amorphous phase of In-Ga-Zn-O with 5:1:6 cation stoichiometry, In atom (with a share of the trapped electrons; neighbours O at 2.12, 2.15, 2.16, 2.22 and 2.52 Å; nearest metal Zn at 2.94 Å; 4.73 Å from the defect) at interstitial H (charge -1; as a hydroxyl; nearest metals In at 2.6 Å, In at 2.6 Å, In at 2.6 Å, Ga at 2.7 Å and Zn at 2.9 Å) | HSE06 on r2SCAN geometries (remark: such values missed their lab check, which had only other elements; a learned potential made the glass; it may ionize in a larger cell; metals trap two of the electrons, and in HSE06 such forms are almost never as stable as charge +1; includes a lasting rearrangement of the glass) | quadrupole coupling C_Q of ¹¹⁵In: 240 MHz | field-gradient asymmetry η: 0.80
columbium carbide (NbC) in Fm-3m, V_Nb–F complex, F next to 5 Nb and 7 C, host C displaced off the lattice sites | DFT-r2SCAN | vibrational energy ħω of F in the fixed host (lowest of three modes): 29 meV | vibrational energy ħω of F in the fixed host (middle of three modes): 29 meV | vibrational energy ħω of F in the fixed host (highest of three modes): 31 meV
Ge-Ge bond oxidation of Ge(OH)3-GeH3 (germanium cluster model) by H2O2 with HF in aqueous solution, 3 further explicit waters, etchant at 1 mol/L, its parts already together, an alternative to the lowest path found, multistep oxidation | PBE0-D3(BJ)/SMD//B3LYP-D4 (remark: this method missed its lab check; rough, as a constrained structure stands in for a saddle; ωB97M-V's barriers for Ge and SiGe are far above those from measured etch rates) | Gibbs energy barrier at 25 °C (largest rise from the reactants or any minimum reached first): 109.6 kJ/mol
*MoOCl3 → *MoOCl2 + *Cl on Mo(110) predosed with boron to 23.2 atoms nm⁻², 1.12 nm² cell | harmonic transition-state theory on rev-vdW-DF2 (remark: this method missed its lab check on clean surfaces' barriers; may be too fast, as any rise to the separated fragments isn't counted) | log10 of the forward rate constant in s⁻¹ (200 °C): 10.0 | log10 of the forward rate constant in s⁻¹ (300 °C): 10.5 | log10 of the forward rate constant in s⁻¹ (400 °C): 10.8 | log10 of the reaction probability per collision from the gas (300 °C): 0.0
wurtzite AlN with 16.7% Zn and 16.7% Ti on the cation sublattice, (0001) film at +3% biaxial strain, one quasi-random Al32Zn8Ti8N48 cell, lowest unconstrained path found for polarization reversal in 48 formula units | r2SCAN+rVV10 (remark: not checked against measurements) | switching barrier: 66.6 meV per formula unit
a free-standing (011) film of 8 cation layers cut from polar orthorhombic (Pca21) HfO2, polar axis c, with 2 × (F⁻ added on the positive face and O replaced by F on the negative face) per 37 Å² cell | LDA on r2SCAN+rVV10 geometries (remark: not checked against measurements; includes the effect of the field from its faces' net charge; the bare film is only metastable; it may have no barrier to the lower form; only metastable) | energy change from the bare film (per pair of charges put on the faces, taking up HF and giving off H2O, negative if favorable): -2.702 eV
H atom adsorbed on Ru–Si-terminated CsCl-structured RuSi(110) bearing 15.4 F/nm², 0.97 nm² cell | rev-vdW-DF2 (remark: the surface itself rearranges; the layer rearranges into a lower form than its reference; an adsorbed state may be short-lived; the layer has a lower arrangement that the search missed; the search may have missed a lower arrangement of the layer; may include a further rebuilding of the surface; the layer is metastable) | shortest bond from adsorbate H to surface Ru: 1.66 Å | shortest bond from adsorbate H to surface Si: 1.78 Å
amorphous SiO2 slab with 2.1 –OSiMe3/nm² and 2.1 OH/nm² on its surface, C atom (in C11H20O2; bonded to H and 2 C) of reacted 2,2,6,6-tetramethyl-3,5-heptanedione (enol) (turned into C12H23O2 (with CH3 from the slab, on Si)), coverage 0.69 per nm² | r2SCAN+rVV10 (remark: one small patch, and a learned potential made the glass; the surface is metastable, as it has a lower form; other products may be lower) | bond length C-H: 1.08 Å | shortest bond length C-C: 1.34 Å | longest bond length C-C: 1.51 Å | height above the adsorbate-free surface's top heavy atom: 1.7 Å
the aqueous cleavage of the Si-O bond of SiF3-OSn(OH)3 (a cluster model of a silicate of Sn) by HF, 3 further explicit waters, etchant at 1 mol/L, associative path | LC-ωPBE-D3(BJ)/SMD//B3LYP-D4 (remark: this method missed its lab check; the metal has fewer neighbors than in many solids, so may react far more easily than its film; the metal may hold too few waters; forms with a further bridge, which can be much lower, were left out) | Gibbs energy barrier at 25 °C (largest rise from the reactants or any minimum reached first): 32.1 kJ/mol | log10 of the Eyring rate per bond in s⁻¹ (25 °C, 1 mol/L of etchant): 7.2
interstitial carbon near the interface between amorphous Al2O3 and the underlying amorphous InGaZn4O7, 5.5 Å into the amorphous Al2O3 from interface 2, bonded to 1 Al + 2 O at charge +2, Fermi level at the VBM of amorphous InGaZn4O7, against graphite | DFT-HSE06 (remark: one site in one model; not converged with the cell's size; not checked against measurements) | formation energy (charge +2): -2.71 eV
bare wurtzite ZnO(10-10), etch step (*Br)2(*O)2(*OH)Zn → the surface without it + ZnBr2(g) (ZnBr2 leaving; once the site has reacted with 2 HBr), 1.34 nm² cell | RPBE//r2SCAN+rVV10 (remark: not checked against measurements; it's only for a move to another site) | reaction energy (to the adsorbed products, before desorption): -0.13 eV
β-gallium sesquioxide in C2/m, beryllium-chlorine pair (Be_{Ga}–Cl_{O}), charge +1, spin 1/2, on the Ga site with 4 O at a mean 1.84 Å and the O site with 3 Ga at a mean 1.91 Å, about C1 symmetry, nucleus: Cl with 1 Be at 2.15 Å and 2 Ga at 2.36 to 2.40 Å, part of the defect, 2.89 Å from the atom with the most spin | r2SCAN on HSE06 geometries | quadrupole coupling eQVzz/h of ³⁵Cl: 15.4 MHz | net spin on the atom (in its Voronoi cell): 0.026 electrons
additional Br atom in a-Ti42Si8N50, in one cell, at the highest saddle of the easiest endless path, with nearby atoms Ti 2.33, Si 2.39, Ti 2.49, Ti 2.55, N 2.60, N 2.65, N 2.66 Å away | DFT-r2SCAN (remark: a learned potential made the glass; no mode is imaginary here, as the unstable one also moves the host) | vibrational frequency of Br in the fixed host (lowest of three modes): 23 cm⁻¹ | vibrational frequency of Br in the fixed host (middle of three modes): 219 cm⁻¹ | vibrational frequency of Br in the fixed host (highest of three modes): 284 cm⁻¹
quartz-type germanium(IV) oxide, silver substitutional on germanium (Ag_{Ge}) | DD-RSH-CAM | lowest stable charge: -3 e
heterostructure of Al2O3 on 4H-SiC with (0001) substrate orientation, O atom (bonded to 3 Al at 1.80 to 1.95 Å; 4.8 Å from the defect's centre; 4.0 Å into the amorphous Al2O3 from the interface at the C face (000-1) of 4H-SiC) at an O vacancy (charge -1; spin moment 1 μB; 1.8 Å into the amorphous Al2O3 from the interface at the C face (000-1) of 4H-SiC) in a stack | PBEsol ΔSCF on HSE06 geometries (remark: atoms' shifts narrowly missed their lab check; one small model of the interface; the mean of any spin-split line) | core-level O 1s binding-energy shift (relative to the mean line inside the amorphous Al2O3 without the defect): -0.27 eV
clean Cu2O(111), surface Cu atom (bonded to O, and to Cl of the adsorbate; 0.7 Å below the adsorbate-free surface's top heavy atom) beside reacted SiMe3Cl (split into C3H9Si (on Cu and O) and Cl (on Cu)), coverage 0.81 per nm² | r2SCAN+rVV10 (remark: another termination may be more stable; the surface is metastable, as it has a lower form; includes a rearrangement of the slab; other products may be lower) | bond length Cu-O: 1.85 Å | bond length Cu-Cl (to the adsorbate): 2.10 Å
tantalum(III) nitride (TaN) in P-62m, vacancy-mediated migration of chromium, on Ta's site, paired with a vacancy of Ta, rich limits set by the pure elements or spontaneous vacancies, ignoring other compounds | RPBE on r2SCAN geometries (remark: the same calculation in r2SCAN missed its lab check; may not be converged with the cell's size; diffusion in real samples may be far faster) | activation energy of diffusion with equilibrium vacancies (Ta-rich): 6.14 eV | activation energy of diffusion with equilibrium vacancies (N-rich): 4.17 eV
monoclinic As2Se3 in P21/c, Re on As's site, on the 4e site with 3 Se neighbours at a mean 2.43 Å | r2SCAN+rVV10 with HSE06 band edges (remark: a lower state may be missing; spin-orbit coupling matters here, and is left out; less sure for a partly filled d or f shell) | transition level above valence band (+1/0): 0.68 eV | transition level below conduction band (+1/0): 1.32 eV | transition level above valence band (0/-1): 1.26 eV | transition level below conduction band (0/-1): 0.74 eV
amorphous phase of In-Ga-Zn-O with 1:1:2 cation stoichiometry, Ga atom (bonded to 4 O; 3.59 Å from the defect) at interstitial H (charge -1; as H on metal; nearest metals Zn at 1.7 Å, In at 2.0 Å, In at 2.8 Å, Zn at 3.1 Å and Ga at 3.4 Å) | LAK on r2SCAN geometries (remark: such values missed their lab check; a learned potential made the glass; usually not the lowest form at this charge) | quadrupole coupling C_Q of ⁷¹Ga: -17.7 MHz
zinc-blende AlP in F-43m, Rh on Al's site | r2SCAN with HSE06 band edges + a polaron self-interaction correction | zero phonon line (electron capture at charge +1): 1.36 eV | relaxation energy (electron capture at charge +1): 0.25 eV | mean phonon energy (electron capture at charge +1): 35 meV | lower bound on the Huang Rhys factor (electron capture at charge +1): 7.2 | classical barrier to nonradiative capture (electron capture at charge +1): 1.20 eV | emission width at 300 K (electron capture at charge +1): 0.29 eV
overall reaction W(C6H6)2(g) + 3H2(g) = W(s) + C6H6(g) + 3C2H4(g) | ωB97M-V with measured sublimation enthalpies (remark: this method missed its lab check) | reaction enthalpy at 298 K: -2.15 eV
titanium diboride (TiB2) in P6/mmm, AlB2-type structure, in tension along [0001], other stresses relaxed | DFT-r2SCAN (remark: past the first instability in r2SCAN) | volume change (at 27.5% tensile strain): 22.6 % | volume change (at 30% tensile strain): 24.7 % | volume change (at 32.5% tensile strain): 26.9 % | volume change (at 35% tensile strain): 29.1 % | volume change (at 37.5% tensile strain): 31.1 % | volume change (at 40% tensile strain): 33.1 %
antiferrodistortive strontium titanium trioxide, ruthenium substitutional on titanium (Ru_{Ti}), charge +2, spin 1, about C1 symmetry | r2SCAN on HSE06 geometries (remark: some of the distortion may be the host's own) | net spin on all the O atoms: 0.71 electrons | net spin on all the Ru atoms: 1.25 electrons | net spin on all the Sr atoms: 0.02 electrons | net spin on all the Ti atoms: 0.02 electrons
elemental silicon-I, tin-chromium pair (Sn_{Si}–Cr_{i}), charge +1, spin 5/2, about C2v symmetry, nucleus: Si with 4 Si at 2.33 to 2.35 Å, 4.8 Å from the atom with the most spin, mean of 2 alike | DFT-HSE06 (remark: the isotropic part lacks core polarization) | isotropic ²⁹Si hyperfine coupling a: -3.07 MHz | axial ²⁹Si hyperfine coupling b (A∥ = a + 2b): -0.16 MHz
a-InGaZnO4 (cooling rate 270 K/ps), O atom (neighbours Ga at 1.85 Å (which has 4 O), In at 2.11 Å (5 O), In at 2.13 Å (5 O); 2.42 Å from the defect) at an O vacancy (charge +2; the missing O was bonded to 1 In, 1 Ga and 2 Zn; nearest metals Ga at 2.2 Å, In at 2.4 Å, Zn at 2.7 Å, Zn at 2.9 Å and Ga at 3.3 Å) | r2SCAN with a full core hole (remark: such values missed their lab check; a learned potential made the glass) | shift of the onset of the O K-edge absorption (relative to the same atom without the defect): 0.35 eV | shift of the centroid of the O K-edge absorption (relative to the same atom without the defect): -0.58 eV
PSG with a 1:8 P:Si atomic ratio (modeled as Si32P4O74), one Cl2 molecule, at one cell's bottleneck, in a ring of 9 Si, 1 P and 10 O atoms, centred 2.17 Å from the nearest atom of the undisturbed glass, closest contact Cl to O 2.72 Å | transition-state theory on r2SCAN+rVV10 (remark: not checked against measurements; the glass is a bond-switching model; uncertain by an order of magnitude or more; a real film may be far more permeable) | log10 of the permeability in mol/(m s Pa) (that cell's, dilute gas, 25 °C): -36.2 | log10 of the permeability in mol/(m s Pa) (that cell's, dilute gas, 200 °C): -28.8 | log10 of the permeability in mol/(m s Pa) (that cell's, dilute gas, 400 °C): -24.9 | log10 of the permeability in mol/(m s Pa) (that cell's, dilute gas, 900 °C): -20.9
ordered Hf0.5Zr0.5O2 in Pc, fluorine-lanthanum pair (F_{O}–La_{Zr}), polar orthorhombic phase, Hf and Zr in alternate (001) planes, charge +1, spin 1/2, on the O site with 2 Hf and 1 Zr at a mean 2.11 Å, about C1 symmetry, nucleus: F with 2 Hf at 2.11 to 2.19 Å and 1 La at 2.47 Å, part of the defect, 3.42 Å from the atom with the most spin | r2SCAN on HSE06 geometries (remark: a lower, rearranged state exists) | net spin on the atom (in its Voronoi cell): 0.000 electrons
monoclinic ZrO2 in P21/c, Ge on Zr's site next to a vacancy of O, charge -1, spin 1/2, on the O site with 3 Zr at a mean 2.09 Å, about C1 symmetry, nucleus: Zr with 6 O at 2.03 to 2.19 Å, 3.5 Å from the atom with the most spin | PBEsol on HSE06 geometries (remark: the isotropic part lacks core polarization) | axial ⁹¹Zr hyperfine coupling b (A∥ = a + 2b): -5.02 MHz
amorphous ternary oxide containing indium and gallium in a mole ratio of 1 to 5, O atom (neighbours Ga at 1.88 Å (which has 3 O), Ga at 1.91 Å (5 O), In at 2.03 Å (6 O); 3.67 Å from the defect) at an O vacancy holding one H (charge -1; as H on metal; the missing O was bonded to 3 Ga; nearest metals Ga at 1.4 Å, Ga at 1.9 Å, Ga at 2.0 Å, Ga at 3.2 Å and Ga at 3.5 Å) | HSE06 ΔSCF on r2SCAN geometries (remark: not checked against measurements; a learned potential made the glass; metals trap two of the electrons, and in HSE06 such forms are almost never as stable as charge +1; without the cell's charged background, about 0.2 eV higher per unit of positive charge) | core-level O 1s binding-energy shift (relative to its element's mean in the defect-free film): -0.50 eV
amorphous phase of In-Ga-Zn-O with 10:1:1 cation stoichiometry, O atom (neighbours In at 2.09 Å (which has 5 O), In at 2.22 Å (6 O), In at 2.24 Å (6 O), In at 2.25 Å (6 O)), defect-free, quenched sample 5, 1 eV broadening, energy scale calibrated to ZnO's measured peak | LAK with a full core hole on r2SCAN geometries (remark: not checked against measurements; a learned potential made the glass) | peak cross-section of the O K-edge absorption (1st of 2 peaks): 1.27 Mb | peak cross-section of the O K-edge absorption (2nd of 2 peaks): 0.81 Mb
solid Co(C10H16)(C5Me5) (C10H16 has SMILES CC1=C(C)C(C)C(C)=C1C), molecular crystal, space group Pbca, 8 formula units per primitive cell, hypothetical packing copied from the Rh analogue | r2SCAN+rVV10//rev-vdW-DF2 (remark: the same calculation in rev-vdW-DF2 missed its lab check on differences between like compounds) | static sublimation energy (no vibrations): 110.6 kJ/mol | sublimation enthalpy at 298 K (estimated as the static energy minus 2RT): 105.7 kJ/mol
clean Si0.75Ge0.25(001)-2×1, band of the bend of SiH bonded to Ge and two Si (2 modes per cell) at the reacting site after the step GeH4(g) → GeH3* + H* (at the two atoms of one dimer (bare Si and bare Si)), 2.4 nm² cell | rev-vdW-DF2 (remark: not checked against measurements; the product may have lower forms) | infrared intensity (per cell, field normal to the surface): 0.3 km/mol